According to r²SCAN+SOC, CuInZrS3 [P21/m] has a spin splitting ΔEVB of 0.00 meV, a valence-band linear Rashba/Dresselhaus spin-splitting coefficient of 0.00 eV Å, a spin splitting of the conduction band of 0.00 meV and a spin-splitting parameter α of the conduction band of 0.00 eV Å.
At the r2SCAN meta-GGA level, YCa2SrS4 [P2/m] shows an enthalpy of formation of -2.37 eV per atom.
At the r²SCAN+rVV10 level, AuBaGeTe3 [P21/m] shows a Vzz(Ba) of -3.73 ×10²¹ V/m², an asymmetry parameter of the electric field gradient at Ba of 0.55, a magnitude of CQ(Ba) of 21.3 MHz, a highest-frequency Ba NQR line of 11.2 MHz, a Vzz(Ge) of -4.13 ×10²¹ V/m² and an asymmetry parameter of the electric field gradient at Ge of 0.20.
According to r2SCAN meta-GGA, Zn3LaCa [Cmcm] has a CIELAB lightness L* of 84, a CIELAB a* of 1, a CIE b* of 5 and a C*ab of 5.
At the r²SCAN+rVV10 level, C12H18N2Zn [P-1] shows an avg. Bader vol. (N) of 13.2 Å^3, an avg. Bader vol. (H) of 7.1 Å^3, an avg. Bader vol. (Zn) of 13.8 Å^3 and an avg. Bader vol. (C) of 9.4 Å^3.
According to r2SCAN meta-GGA, AlCu2Ni6Ca3 [R-3m] has a 400–700 nm absorption cross section per volume of a sphere in water in the small-particle limit of 20 μm²/μm³ and a 700–1350 nm absorption cross section per volume of a sphere in water in the small-particle limit of 4.5 μm²/μm³.
According to r2SCAN meta-GGA, Pu3DyNa4S8 [R-3m] has a first-neighbor distance r(Dy–S) of 2.76 Å, a first-neighbor distance r(Pu–S) of 2.80 Å and a first-neighbor distance r(Na–S) of 2.93 Å.
At the r²SCAN+rVV10 level, Cs4Rb2BiAs [P-6m2] shows a magnitude of CQ(As) of 10.2 MHz and a highest-frequency As NQR line of 5.11 MHz.
At the r2SCAN meta-GGA level, SnPd6Ba2Sb [C2/m] shows a calculated energy gap of 0.00 eV.
According to r²SCAN+rVV10, Sb2TeSe2 [R3m] has a Vzz(Te) of 0.99 ×10²¹ V/m² and an asymmetry parameter of the electric field gradient at Te of 0.00.
According to r2SCAN meta-GGA, AlHfPt2 [P63/mmc] has a Bader partial charge averaged over Pt sites of -2.00 e, a Bader partial charge averaged over Hf sites of 1.96 e and a Bader partial charge averaged over Al sites of 2.04 e.
At the r2SCAN meta-GGA level, Mg2IrZn [Cmcm] shows a calculated SOC-corrected band gap of 0.00 eV.